First-principles data

At the DFT-PBEsol level, the $\mathrm{Hf_{Mn}}$ defect in D019 Mn$_{3}$Ga (P6$_{3}$/mmc, hexagonal) (substitution level 1/18) (remark: not the ground state) shows a N(E) within ~0.4 eV of E$_{F}$ of 1.212 states/eV per atom, a spin polarization ratio near the Fermi energy of 29.11 %, a cell spin magnetic moment of 24.01 μ_B and a highest spin moment of any atom of 1.660 μ_B.
According to DFT-HSE06, Zn substituting for Al in Ba3AlO5 (I4/mcm) (1 in 8) has a N(E) within ~0.4 eV of E$_{F}$ of 0.573 states/eV per atom.
According to DFT-HSE06, the $\mathrm{In_{Zn}}$ defect in Au$_{2}$ZnAt$_{4}$ (P$\bar{4}$2m, tetragonal) (substitution level 1/4) has a calculated maximum bandgap in the neighbourhood of the Fermi energy of 0.732 eV and a calculated energy of the lowest unoccupied state relative to the highest occupied state of 0.000 eV.
According to DFT-HSE06, the CaPd$_{4}$Bi$_{2}$(100) surface (P4$_{2}$/mnm, tetragonal) (d$_{slab}$ = 4.0 Å) has a calculated band gap of 0.00 eV.
At the DFT-HSE06 level, Ni$_{2}$Pt$_{2}$Ag$_{5}$ (Immm, orthorhombic) (remark: doubtful: it includes the strain energy of another functional's geometry) shows a formation enthalpy of -0.01 eV atom⁻¹.
According to optB86b-vdW, the Ca$_{2}$CrN$_{3}$(100) surface (P$\bar{1}$, triclinic) (d$_{slab}$ = 9.4 Å) has an ionization potential (IP) of 2.81 eV.
According to DFT-r2SCAN, Ca$_{2}$Cu$_{4}$Si$_{3}$P (P4mm, tetragonal) has a N(E) within ~0.4 eV of E$_{F}$ of 0.246 states/eV per atom.
According to DFT-HSE06, the Sc$_{6}$Ru$_{5}$Sn(001) surface (Immm, orthorhombic) (d$_{slab}$ = 13.5 Å) has a work function of 3.89 eV.
According to DFT-HSE06, a calcium-on-potassium substitution (Ca(K)) (site 1 of 2) in trigonal K2RbCs3Sb2 (P3m1) (1 out of 8) (remark: doubtful: it includes the strain energy of another functional's geometry) has a substitution energy E$_{sub}$ of -0.10 eV.
According to DFT-HSE06, La$_{3}$Al$_{3}$Ga$_{2}$SnO$_{14}$ (P321, trigonal) has an E$_{mix}$ (ref. La$_{3}$Ga$_{5}$SnO$_{14}$ and La$_{3}$Al$_{5}$SnO$_{14}$, both P321) of 6.860 meV per atom.
At the HISS level, the $\mathrm{Al_{Ga}}$ defect (site 1 of 3) in Ca$_{4}$MgGa$_{3}$ (P4/mmm, tetragonal) (substitution level 1/12) shows a N(E) within ~0.4 eV of E$_{F}$ of 0.361 states/eV per atom.
According to WC, KRuS3 (R-3m) (remark: doubtful: it includes the strain energy of another functional's geometry) has a formation enthalpy of -0.61 eV atom⁻¹.
According to MS0, Hf2NbMoC4 (R3m) has a N(E) within ~0.2 eV of E$_{F}$ of 0.301 states/eV per atom.
According to DFT-HSE06, La$_{4}$Pt$_{3}$Au (Pm$\bar{3}$m, cubic) has a N(E) within ~0.4 eV of E$_{F}$ of 0.393 states/eV per atom.
At the PBEsol+DMFT level, paramontroseite VO$_{2}$ shows a largest persistent d-electron local moment in the paramagnet of 0.706 μ_B and a maximum short-time (τ = 0) d-shell moment of 1.587 μ_B.
According to DFT-HSE06, a (110) film of Sr$_{2}$MgZn (roughly 14 angstroms thick, using the ordered phase's crystallographic axes, outermost zinc atoms replaced by silver) has a calculated band gap of 0.00 eV.